Calculated properties

* potassium mercury telluride (K2HgTe2) in C2/m, (010) facet, d_slab = 10.6 Å: GGA-PBEsol conduction band minimum below the vacuum level 3.00 eV
* gold aluminum sulfide (AuAlS2) in P2/c, (110) facet, d_slab = 9.4 Å: r²SCAN conduction band minimum below the vacuum level 4.76 eV
* TlHBr2 in I4/mcm, (100) surface, 11.0 Å film: r²SCAN conduction band minimum below the vacuum level 3.32 eV
* (100)-oriented Rb5Cl4I surface in C2/m, d_slab = 6.8 Å: HSE12s conduction band minimum below the vacuum level 1.63 eV
* Sn2S3Se in Cm, sheet, 1 layer: r2SCAN+D3(BJ) (remark: doubtful) conduction band minimum below the vacuum level 5.29 eV
* zirconium titanium selenide (ZrTi3Se8), 2D sheet: HSE conduction band minimum below the vacuum level 5.19 eV
* BiSeBr, sheet: r²SCAN (remark: doubtful) conduction band minimum below the vacuum level 4.91 eV
* (10-10)-oriented Zn3S2Te surface in P6_3mc, d_slab = 10.3 Å: r²SCAN conduction band minimum below the vacuum level 3.95 eV
* TlF3 in Pnma, (010) surface, 7.1 Å film: HSE conduction band minimum below the vacuum level 7.17 eV
* HfSSe in C2/m, 2D sheet, 3 ML: mTASK conduction band minimum below the vacuum level 4.58 eV
* RbHS (rubidium hydrosulfide) in R3m, (11-20) facet, d_slab = 10.3 Å: optB86b-vdW conduction band minimum below the vacuum level 2.04 eV
* (100)-oriented AlZnNO surface in Pca2_1, d_slab = 8.2 Å: LDA conduction band minimum below the vacuum level 4.02 eV
* BaAlGeF in P4/nmm, (101) surface, 3.9 Å film: HSE conduction band minimum below the vacuum level 2.28 eV
* (110)-oriented half-Heusler BiNiSc surface, d_slab = 4.4 Å: GGA-PBEsol conduction band minimum below the vacuum level 3.51 eV
* magnesium cadmium selenide (MgCd2Se3) in P-3m1, (10-10) facet, d_slab = 10.3 Å: GGA-PBEsol conduction band minimum below the vacuum level 4.46 eV
* barium silver telluride (BaAg2Te2) in Pnma, (010) facet, d_slab = 9.2 Å: mBEEF conduction band minimum below the vacuum level 3.05 eV
* barium thorium sulfide (Ba2ThS6) in P4_2/nmc, (100) facet, d_slab = 5.5 Å: r²SCAN conduction band minimum below the vacuum level 2.56 eV
* cesium thallium niobium telluride (CsTl2NbTe4) in I-42m, (100) facet, d_slab = 16.4 Å: GGA-PBEsol conduction band minimum below the vacuum level 3.99 eV
* (100)-oriented BiRaO2I surface in Cmcm, d_slab = 9.2 Å: HSE conduction band minimum below the vacuum level 3.34 eV
* (11-20)-oriented Sr3SSe2 surface in P-3m1, d_slab = 4.3 Å: GGA-PBEsol conduction band minimum below the vacuum level 2.08 eV
* strontium tin telluride (SrSn2Te3) in Pmc2_1, (110) facet, d_slab = 12.1 Å: BEEF-vdW conduction band minimum below the vacuum level 3.57 eV
* hafnium tin sulfide (HfSnS4), P-on-S substitution (next to 1 Hf and 2 Sn) in a sheet, 12.5% P doping: HISS (remark: doubtful) conduction band minimum below the vacuum level 5.63 eV
* magnesium lutetium aluminum oxide (MgLuAlO4) in R3m, (11-20) facet, d_slab = 6.7 Å: optB88-vdW conduction band minimum below the vacuum level 2.18 eV
* (100)-oriented Ga5P2Sb3 surface in Imm2, d_slab = 6.2 Å: GGA-PBEsol conduction band minimum below the vacuum level 4.86 eV